Relaxed structures from a DFT study of the gas-phase protolysis TiFI3 + HF → TiF2I2 + HI

They can include metastable forms and fragments. Learned potentials proposed many of the starting structures.

A free molecule (1 F, 3 I and 1 Ti atoms, singlet), relaxed in ωB97X-D3(BJ):
5
pbc="F F F"
Ti 0.126 -0.088 0.067
F 1.426 -1.01 0.745
I -1.995 -1.405 0.157
I -0.183 2.035 1.35
I 0.625 0.468 -2.319
